F + Zr system (two neutral atoms in free space), lowest-lying state found, measured from the free-atom dissociation limit by scalar-relativistic MP2 (remark: not checked against measurements) => interaction energy (0.3 Å apart) 2853.6 eV, interaction energy (0.35 Å apart) 1939.6 eV, interaction energy (0.4 Å apart) 1368.0 eV, interaction energy (0.45 Å apart) 997.1 eV, interaction energy (0.5 Å apart) 744.6 eV, interaction energy (0.6 Å apart) 424.2 eV
Kr + Ru system (two neutral atoms in free space), lowest-lying state found, measured from the free-atom dissociation limit by scalar-relativistic Hartree-Fock (remark: not checked against measurements; the basis may hold a barely bound electron too tightly) => interaction energy (0.35 Å apart) 6533.9 eV
Na + Xe system (two neutral atoms in free space), lowest-lying state found, measured from the free-atom dissociation limit by scalar-relativistic PBE0 (remark: not checked against measurements) => interaction energy (3.25 Å apart) 0.119 eV, interaction energy (3.5 Å apart) 0.065 eV, interaction energy (3.75 Å apart) 0.035 eV
Al + Cl system (two neutral atoms in free space), lowest-lying state found, measured from the free-atom dissociation limit by scalar-relativistic PBE0 (remark: not checked against measurements) => interaction energy (0.125 Å apart) 11137.1 eV, interaction energy (0.15 Å apart) 8157.4 eV, interaction energy (0.2 Å apart) 4736.6 eV, interaction energy (0.25 Å apart) 2976.7 eV, interaction energy (0.3 Å apart) 2005.4 eV, interaction energy (0.35 Å apart) 1437.0 eV
Sc + Fe system (two neutral atoms in free space), lowest-lying state found, measured from the free-atom dissociation limit by scalar-relativistic Hartree-Fock (remark: not checked against measurements) => interaction energy (0.2 Å apart) 10235.5 eV, interaction energy (0.25 Å apart) 6330.0 eV, interaction energy (0.3 Å apart) 4059.3 eV, interaction energy (0.35 Å apart) 2717.7 eV, interaction energy (0.4 Å apart) 1901.4 eV, interaction energy (0.45 Å apart) 1384.7 eV
an isolated pair of neutral Fe and Sb atoms, lowest electronic state found, relative to the separate atoms by scalar-relativistic ωB97M-V (remark: not checked against measurements) => interaction energy (0.3 Å apart) 8351.4 eV, interaction energy (0.35 Å apart) 5638.5 eV, interaction energy (0.4 Å apart) 3942.4 eV, interaction energy (0.45 Å apart) 2849.2 eV, interaction energy (0.5 Å apart) 2064.2 eV, interaction energy (0.6 Å apart) 1100.0 eV
an isolated pair of neutral Sc and Os atoms, lowest electronic state found, relative to the separate atoms by scalar-relativistic ωB97M-V (remark: not checked against measurements; lacks spin-orbit coupling, which matters here) => interaction energy (1 Å apart) 131.4 eV, interaction energy (1.1 Å apart) 78.41 eV, interaction energy (1.2 Å apart) 45.93 eV, interaction energy (1.3 Å apart) 25.73 eV, interaction energy (1.4 Å apart) 13.33 eV, interaction energy (1.5 Å apart) 5.968 eV
Si + Os system (two neutral atoms in free space), lowest-lying state found, measured from the free-atom dissociation limit by scalar-relativistic LDA (remark: not checked against measurements) => interaction energy (0.6 Å apart) 823.5 eV, interaction energy (0.7 Å apart) 484.4 eV, interaction energy (0.8 Å apart) 296.2 eV
Be + C system (two neutral atoms in free space), lowest-lying state found, measured from the free-atom dissociation limit by scalar-relativistic MP2 (remark: not checked against measurements) => interaction energy (0.05 Å apart) 5144.3 eV, interaction energy (0.07 Å apart) 3318.3 eV, interaction energy (0.1 Å apart) 2024.8 eV, interaction energy (0.125 Å apart) 1456.9 eV, interaction energy (0.15 Å apart) 1094.2 eV, interaction energy (0.2 Å apart) 663.5 eV
Pb + Bi system (two neutral atoms in free space), lowest-lying state found, measured from the free-atom dissociation limit by scalar-relativistic r2SCAN (remark: not checked against measurements) => interaction energy (0.45 Å apart) 8685.5 eV, interaction energy (0.5 Å apart) 6115.4 eV, interaction energy (0.6 Å apart) 3302.9 eV, interaction energy (0.7 Å apart) 1916.8 eV, interaction energy (0.8 Å apart) 1155.1 eV, interaction energy (0.9 Å apart) 719.5 eV
Rb + Pb system (two neutral atoms in free space), lowest-lying state found, measured from the free-atom dissociation limit by scalar-relativistic PBE0 (remark: not checked against measurements) => interaction energy (0.35 Å apart) 10316.7 eV, interaction energy (0.4 Å apart) 7125.4 eV, interaction energy (0.45 Å apart) 5012.3 eV, interaction energy (0.5 Å apart) 3577.2 eV, interaction energy (0.6 Å apart) 1957.3 eV, interaction energy (0.7 Å apart) 1154.6 eV
V + Sb system (two neutral atoms in free space), lowest-lying state found, measured from the free-atom dissociation limit by scalar-relativistic CCSD(T) (remark: not checked against measurements) => interaction energy (1.3 Å apart) 48.45 eV, interaction energy (1.4 Å apart) 31.69 eV, interaction energy (1.5 Å apart) 20.54 eV, interaction energy (1.6 Å apart) 13.13 eV, interaction energy (1.8 Å apart) 4.559 eV, interaction energy (2 Å apart) 0.440 eV
an isolated pair of neutral Nb and Ta atoms, lowest electronic state found, relative to the separate atoms by scalar-relativistic CCSD(T) (remark: not checked against measurements; lacks spin-orbit coupling, which matters here; less sure, as one determinant describes the pair poorly) => interaction energy (2 Å apart) -4.230 eV
Se + Sr system (two neutral atoms in free space), lowest-lying state found, measured from the free-atom dissociation limit by scalar-relativistic Hartree-Fock (remark: not checked against measurements) => interaction energy (1.3 Å apart) 55.84 eV, interaction energy (1.4 Å apart) 38.90 eV, interaction energy (1.5 Å apart) 27.13 eV, interaction energy (1.6 Å apart) 18.98 eV, interaction energy (1.8 Å apart) 8.938 eV, interaction energy (2 Å apart) 3.210 eV
Y + La system (two neutral atoms in free space), lowest-lying state found, measured from the free-atom dissociation limit by scalar-relativistic r2SCAN (remark: not checked against measurements; r2SCAN's free La atom has a configuration that isn't the lowest in CCSD(T)) => interaction energy (1.1 Å apart) 179.0 eV, interaction energy (1.2 Å apart) 120.9 eV, interaction energy (1.3 Å apart) 82.03 eV, interaction energy (1.4 Å apart) 55.20 eV, interaction energy (1.5 Å apart) 36.77 eV, interaction energy (1.6 Å apart) 24.28 eV
an isolated pair of neutral C and F atoms, lowest electronic state found, relative to the separate atoms by scalar-relativistic ωB97M-V (remark: not checked against measurements) => interaction energy (0.6 Å apart) 73.12 eV, interaction energy (0.7 Å apart) 33.87 eV, interaction energy (0.8 Å apart) 13.49 eV, interaction energy (0.9 Å apart) 2.911 eV, interaction energy (1 Å apart) -2.369 eV, interaction energy (1.1 Å apart) -4.793 eV